Simulation summary

With LMBJ, we obtain for P2PbZn (Aem2, no. 39) (remark: doubtful: the gap is so narrow that the bands may be inverted) an orientationally averaged effective hole mass (harmonic average) of 0.145 m_0.
With TASK, we obtain for PtBr2I2 (Cmmm) an orientationally averaged effective hole mass (harmonic average) of 1.016 m_0.